First-principles data

B3LYP-D4/C-PCM predicts that the wet-etch reaction in which aqueous OH⁻ breaks the Si-Si bond of silicon modeled as a SiH(SiH₃)₂-SiH₃ cluster (no further explicit waters, etchant at 1 mol/L, associative path) (remark: this method missed its lab check; with so few waters the barrier may be far off) has a Gibbs energy rise at 25 °C (between the two points that set ωB97M-V's barrier) of 34.3 kJ/mol.
B3LYP-D4/C-PCM predicts that aqueous NH₃-assisted H₂O₂ oxidation of the Ge-H bond of Ge(SiH₃)₃-H, a cluster model for SiGe (3 extra waters included explicitly, relative to the preassociated etchant at 1 M, single-step oxidation path) (remark: this method missed its lab check; B3LYP-D4 and ωB97M-V disagree, so the saddle may be misplaced; ωB97M-V's barriers for Ge and SiGe are far above those from measured etch rates) has a Gibbs energy rise at 25 °C (between the two points that set ωB97M-V's barrier) of 115.2 kJ/mol.
B3LYP-D4/C-PCM gives H₃O⁺-assisted cleavage of the Si–O bond by HF in water for the Si(GeH₃)₃-OH cluster model of SiGe (explicit solvation by 3 extra waters, 1 molar etchant in preassociated form, associative channel) (remark: this method missed its lab check; rough, as its top isn't a saddle) a Gibbs energy rise at 25 °C (between the two points that set ωB97M-V's barrier) of 53.9 kJ/mol.
B3LYP-D4/C-PCM predicts that H₂O₂-mediated Sn–O bond scission in the SnO₂ model cluster SnF₃-OSn(OH)₃ in water without cleavage of the etchant's O–O bond (3 additional explicit waters, etchant concentration 1 mol/L, via initial coordination of the entering group to the metal) (remark: this method missed its lab check; the metal has fewer neighbors than in many solids, so may react far more easily than its film; the metal may hold too few waters; ωB97M-V's barriers on metals are below measured ones; forms with a further bridge, which can be much lower, were left out) has a Gibbs energy rise at 25 °C (between the two points that set ωB97M-V's barrier) of 54.5 kJ/mol.
B3LYP-D4/C-PCM predicts that Si-N bond breaking by acid hydrolysis (H₃O⁺, aqueous) in the SiF₃-NHSi(CH₃)₃ cluster model of SiCN (1 M etchant, 3 more waters treated explicitly, associative channel) (remark: this method missed its lab check; probably too high, as the hydronium must stay beside the bond; ωB97M-V's Si-N barriers are far below those from measured etch rates) has a Gibbs energy rise at 25 °C (between the two points that set ωB97M-V's barrier) of 50.9 kJ/mol.
B3LYP-D4/C-PCM predicts that HF₂⁻-mediated Si–N bond breaking in the Si(OH)₃-NH₂ cluster model of silicon nitride in water (no further explicit waters, etchant at 1 mol/L, associative path) (remark: this method missed its lab check; with so few waters the barrier may be far off; ωB97M-V's Si-N barriers are far below those from measured etch rates) has a Gibbs energy rise at 25 °C (between the two points that set ωB97M-V's barrier) of 73.2 kJ/mol.
B3LYP-D4/C-PCM predicts that Si-N bond breaking by HF(aq) in SiBN modeled as a Si(NH₂)₃-NHBH₂ cluster (1 M etchant, 3 more waters treated explicitly, associative channel) (remark: this method missed its lab check; probably overstates the barrier, as another protonated group would leave first; ωB97M-V's Si-N barriers are far below those from measured etch rates) has a Gibbs energy rise at 25 °C (between the two points that set ωB97M-V's barrier) of 92.4 kJ/mol.
B3LYP-D4/C-PCM predicts that Hf-O bond breaking by acid hydrolysis (H₃O⁺, aqueous) in the Hf(OH)₃-OHf(OH)₃ cluster model of HfO₂ (2 additional explicit water molecules, 1 M etchant, hydrolysis) (remark: this method missed its lab check; the metal has fewer neighbors than in many solids, so may react far more easily than its film; the metal may hold too few waters; ωB97M-V's barriers on metals are below measured ones; forms with a further bridge, which can be much lower, were left out) has a Gibbs energy rise at 25 °C (between the two points that set ωB97M-V's barrier) of 48.7 kJ/mol.